compound; system; method; remark; result
alpha-Al2O3; germanium–carbon defect pair (Ge_{Al}–C_{O}), charge -1, atom: C with 1 Ge at 1.78 Å and 3 Al at 1.86 to 1.93 Å, part of the defect; r2SCAN ΔSCF; "such values missed their lab check; less sure, as charge may have moved towards the hole"; "C 1s core-level shift with respect to C_Al in the +1 charge state -12.48 eV; core-hole screening contribution to the C 1s binding-energy shift with respect to substitutional C_Al with charge +1 -0.78 eV"
clean (010) face of orthorhombic NiSi (Pnma, shortest axis b); C atom (bonded to 3 H and Ga, and to Ni of the surface) of intact adsorbed GaMe3, surface coverage 0.89 nm⁻²; RPBE ΔSCF on r2SCAN+rVV10 geometries; "not checked against measurements; the thin slab distorts; the surface is metastable, as it has a lower form; at best metastable, as a reacted form is lower"; C 1s binding energy shift with respect to C bound to 3 H and one Ga in gaseous trimethylgallium after addition of the adsorbate-free substrate's work function -1.58 eV
bare CoSi2(111), ending in a Si-Co-Si trilayer; C atom (bonded to H, 2 C and Pt, and to Si of the surface) of intact adsorbed Pt(MeCp)Me3, coverage 0.91 per nm²; PBEsol ΔSCF on r2SCAN+rVV10 geometries; not checked against measurements; core-level C 1s binding-energy shift (relative to C bonded to H, 2 C and Pt in gaseous Pt(MeCp)Me3, 1.41, 1.43 and 2.33 Å from its heavy neighbours, after adding the adsorbate-free surface's work function) -0.28 eV
bare W(110) slab; "C atom (in C5H5Ru; bonded to H, 2 C and Ru; one of 5 alike) of the adsorbed product of the step RuCp2 → Ru(C5H5)* + C5H5*, surface coverage 0.88 nm⁻²"; PBEsol ΔSCF on r2SCAN+rVV10 geometries; "not checked against measurements; the product may have lower forms"; C 1s CLS (reference: C bonded to H, 2 C and Ru in RuCp2 gas, adsorbate-free surface WF added) -0.90 eV
α-cristobalite SiO2(101) slab with single (Q3) silanols at a coverage of 4.9 nm⁻²; "C atom (in C10H12HfLaO3; bonded to H, 2 C and La; one of 10 alike) of the adsorbed product of the step Hf-O-H* + LaCp3 → Hf-O-La(C5H5)2* + CpH (earlier: HfCl4 binds at O-H and loses Cl as HCl, then H2O replaces the grafted group's Cl with OH, releasing HCl (three times)), surface coverage 0.61 nm⁻²"; PBEsol ΔSCF on r2SCAN+rVV10 geometries; "not checked against measurements; the product may have lower forms; less sure, as electrons probably drifted into a level that the hole pulls down"; core-level C 1s binding-energy shift (relative to C bonded to H, 2 C and La in gaseous LaCp3) 0.07 eV
pristine monoclinic ZrO2(-111); "C atom (in C4F4; bonded to F and C, and to O of the surface) of reacted hexafluorobutadiene (split into C4F4 (on O and Zr) and 2 × F (on Zr)), surface coverage 0.75 nm⁻²"; PBEsol ΔSCF on r2SCAN+rVV10 geometries; "not checked against measurements; other products may be lower; less sure, as electrons probably drifted into a level that the hole pulls down"; BE(C 1s) − BE(C 1s, C bonded to 2 F and C in C4F6 gas) -1.21 eV
SiO2/4H-SiC (polar faces, model 4); "C atom (bonded to 1 C at 1.52 Å and 3 Si at 1.95 to 2.01 Å; 1.5 Å from the defect's centre; 1.3 Å into the 4H-SiC from the interface at the Si face (0001) of 4H-SiC) at a C dangling bond (backed by three C, a C on a Si site of the top layer) (charge +1; 1.2 Å into the 4H-SiC from the interface at the Si face (0001) of 4H-SiC) in a stack"; r2SCAN ΔSCF on HSE06 geometries; "atoms' shifts narrowly missed their lab check; one small model of the interface"; C 1s binding energy minus its average over interior sites of the 4H-SiC without the defect 1.71 eV
bare Ru(0001) slab; "C atom (in CH2; bonded to 2 H, and to 3 Ru of the surface) of the adsorbed product of the step Me* → CH2* + H* (earlier: Me is adsorbed alone), surface coverage 0.99 nm⁻²"; r2SCAN ΔSCF on r2SCAN+rVV10 geometries; "not checked against measurements; the product may have lower forms"; "C 1s binding energy shift relative to C bonded to 4 H in gas-phase CH4, with the work function of the adsorbate-free surface added -2.29 eV; initial-state C 1s binding energy shift (vs. C bound to 4 H in gaseous CH4, work function of the adsorbate-free surface added) 2.53 eV; core-hole relaxation component of the carbon 1s binding energy shift relative to C bonded to 4 H in an isolated CH4 molecule, vacuum-aligned by adding the work function of the adsorbate-free slab -4.82 eV"
bare Mo(110) slab; "C atom (bonded to H and 2 C; one of 2 alike) of intact adsorbed MgCp2, surface coverage 0.89 nm⁻²"; RPBE ΔSCF on r2SCAN+rVV10 geometries; "not checked against measurements; partly dissociated, with a bond stretched by over 18%"; core-level C 1s binding-energy shift (relative to C bonded to H, 2 C and Mg in gaseous MgCp2, after adding the adsorbate-free surface's work function) -1.19 eV
Si0.5Ge0.5(100) passivated with OH on the Si end and H on the Ge end of every dimer, switching sides from one dimer to the next in the row; "C atom (in C5H8O2; bonded to O and 2 C, and to Ge of the surface) of reacted acetylacetone (enol) (inserted into a surface Ge-Si bond), surface coverage 0.82 nm⁻²"; r2SCAN ΔSCF on r2SCAN+rVV10 geometries; "not checked against measurements; one random arrangement of the alloy; other products may be lower"; "ΔBE(C 1s) vs. C bound to O and 2 C in Hacac(g), with bonds of 1.25, 1.43 and 1.50 Å to heavy atoms -2.40 eV; initial-state part of the C 1s shift (relative to C bonded to O and 2 C in gaseous Hacac, 1.25, 1.43 and 1.50 Å from its heavy neighbours) 0.01 eV; final-state (screening) part of the C 1s shift (relative to C bonded to O and 2 C in gaseous Hacac, 1.25, 1.43 and 1.50 Å from its heavy neighbours) -2.41 eV"
bare AlN(10-10); "C atom (in C3H9Si; bonded to 3 H and Si, and to Al of the surface) of the adsorbed product of the step SiMe3(NMe2) → SiMe3* + NMe2*, coverage 1.08 per nm²"; PBEsol ΔSCF on r2SCAN+rVV10 geometries; "not checked against measurements; the product may have lower forms"; ΔEB(C 1s) relative to C bound to one Si and 3 H in gaseous (CH3)3SiN(CH3)2 -0.06 eV
bare Cu(111) slab; C atom (bonded to 3 H and S) of intact adsorbed MeSH, surface coverage 1.14 nm⁻²; r2SCAN ΔSCF on r2SCAN+rVV10 geometries; not checked against measurements; "core-level C 1s binding-energy shift (relative to C bonded to 3 H and S in gaseous MeSH, after adding the adsorbate-free surface's work function) -1.38 eV; initial-state part of the C 1s shift (relative to C bonded to 3 H and S in gaseous MeSH, after adding the adsorbate-free surface's work function) 1.25 eV; final-state (screening) part of the C 1s shift (relative to C bonded to 3 H and S in gaseous MeSH, after adding the adsorbate-free surface's work function) -2.63 eV"